Computed values

B2GP-PLYP-D3(BJ)//ωB97X-D3(BJ) run on H⁺ fragment ion production via e⁻ + RuH2F2 → RuHF2 + H⁺ + 2e⁻ in the gas phase (remark: not checked against measurements) finished: thermochemical threshold energy at 0 K = 15.92 eV
ωB97X-D3(BJ) run on gaseous Si(OMe)(OEt)⁻, doublet, anion of: ethoxo(methoxo)silicon (remark: more diffuse functions might bind the anion more; the ion is at best metastable) finished: zero-point energy = 3.041 eV
r2SCAN ΔSCF on r2SCAN+rVV10 geometries run on bare (010) surface of NiSi (space group Pnma, b < a and b < c), In atom (bonded to Ni of the surface) of reacted InCl3 (split into In (on Ni) and 3 × Cl (on Si)), adsorption density 0.89 nm⁻² (remark: not checked against measurements; the thin slab distorts; the surface is metastable, as it has a lower form; other products may be lower) finished: core-level In 3d5/2 binding-energy shift (relative to In bonded to 3 Cl in gaseous InCl3, after adding the adsorbate-free surface's work function) = -4.23 eV, initial-state part of the In 3d5/2 shift (relative to In bonded to 3 Cl in gaseous InCl3, after adding the adsorbate-free surface's work function) = -1.22 eV, final-state (screening) part of the In 3d5/2 shift (relative to In bonded to 3 Cl in gaseous InCl3, after adding the adsorbate-free surface's work function) = -3.01 eV
harmonic transition-state theory on optB88-vdW//rev-vdW-DF2 run on SiCl2I(a) → SiClI(a) + Cl(a) on the Si-terminated (111) face of NiSi2 (remark: the same calculation in rev-vdW-DF2 missed its lab check on barriers) finished: log10 of the forward rate constant in s⁻¹ (200 °C) = 3.4, log10 of the forward rate constant in s⁻¹ (300 °C) = 5.0, log10 of the forward rate constant in s⁻¹ (400 °C) = 6.1, log10 of the backward rate constant in s⁻¹ (300 °C, per site at unit coverages) = 4.5
one-shot HSE06 on r2SCAN+rVV10 orbitals and geometries run on free-standing (111) slab of polar orthorhombic (Pca21) Hf0.5Zr0.5O2 with 5 cation layers, P ∥ c, alt. Hf/Zr planes, Cl⁻ ads. on (+) face, H⁺ ads. on (−) face, 1 each per 45 Å² (remark: this method missed its lab check; sensitive to the arrangement of H; the k-mesh can miss a band edge) finished: ionisation energy (from the bulk band edge, polarization's positive face) = 8.62 eV, ionisation energy (from the bulk band edge, polarization's negative face) = 7.18 eV
HSE06 ΔSCF on r2SCAN geometries run on amorphous ternary oxide containing indium and zinc in a mole ratio of 1 to 1, Zn atom (with a share of the trapped electrons; neighbours O at 2.00, 2.03 and 2.24 Å; nearest metal Zn at 2.64 Å; 1.71 Å from the defect) at an O vacancy (charge 0; the missing O was bonded to 1 In and 3 Zn; nearest metals Zn at 1.5 Å, Zn at 1.7 Å, Zn at 1.7 Å, Zn at 2.7 Å and In at 3.0 Å) (remark: not checked against measurements; a learned potential made the glass; it may ionize in a larger cell; includes a lasting rearrangement of the glass) finished: core-level Zn 2p binding-energy shift (relative to its element's mean in the defect-free film) = -0.21 eV
one-shot HSE06 on r2SCAN+rVV10 orbitals and geometries run on unsupported ultrathin film of rutile-phase TiO2 (P42/mnm) consisting of 6 cation planes parallel to (101), 2×1 supercell, 2 HF adsorbed on each surface per 50 Å² cell (remark: not checked against measurements; sensitive to the arrangement of H) finished: change in ionisation energy from the bare film (from the bulk band edge, mean of both faces) = 0.81 eV
scalar-relativistic LDA run on B + Zr system (two neutral atoms in free space), lowest state found, referenced to the free atoms (remark: not checked against measurements) finished: interaction energy (0.125 Å apart) = 9348.1 eV, interaction energy (0.15 Å apart) = 6746.4 eV, interaction energy (0.2 Å apart) = 3923.6 eV, interaction energy (0.25 Å apart) = 2543.1 eV, interaction energy (0.3 Å apart) = 1730.0 eV, interaction energy (0.35 Å apart) = 1195.6 eV